Computed values

formula; system; method; remark; result
amorphous oxide of Ga and Zn in the atomic ratio 1:5; "Zn atom (with a share of the trapped electrons; neighbours O at 2.03, 2.04 and 2.13 Å; nearest metal Zn at 2.61 Å; 2.01 Å from the defect) at an O vacancy holding one H (charge -1; as H on metal; the missing O was bonded to 4 Zn; nearest metals Zn at 1.9 Å, Zn at 2.0 Å, Zn at 2.1 Å, Zn at 2.2 Å and Zn at 3.4 Å)"; r2SCAN ΔSCF; "not checked against measurements; a learned potential made the glass; it may ionize in a larger cell; metals trap two of the electrons, and in HSE06 such forms are almost never as stable as charge +1; without the cell's charged background, about 0.2 eV higher per unit of positive charge"; core-level Zn 2p binding-energy shift (relative to its element's mean in the defect-free film) -0.39 eV
clean Si(001)-2×1 apart from a top layer of Ge; "reaction SiHCl* → SiCl* + H* (decomposition of an adsorbed fragment; the group's H moves to a surface Ge atom that is two bonds from its site) bridging the two atoms of one dimer (Ge and Ge), 2.36 nm² cell"; r2SCAN+rVV10; this method missed its lab check on barriers; "activation barrier 1.15 eV; reverse barrier 0.86 eV"
TS2 for F⁻-mediated Si–N bond cleavage of SiF₃–NHSiH₃ in water, a cluster model of Si₃N₄; "2 further explicit waters, etchant at 1 mol/L, associative path; at this point: Si-O forms"; ωB97M-V/SMD//B3LYP-D4; -; "Si-N Wiberg bond order (bond to the leaving group) 0.70; intrinsic atomic orbital charge on the central Si 1.96 e; intrinsic atomic orbital charge on the leaving N -1.20 e; Si-O Wiberg bond order (forming bond) 0.17"
the reaction H2* → 2 H* on Rh(111) precovered with 2.5 Me-amd per nm²; 1.57 nm² cell, Me-amd: N,N'-dimethylacetamidinate; optB88-vdW//rev-vdW-DF2; "the same calculation in rev-vdW-DF2 missed its lab check on clean surfaces' barriers; the clean surface's cell may differ in width"; energy of the transition state less that on the clean surface, both relative to the gas 0.09 eV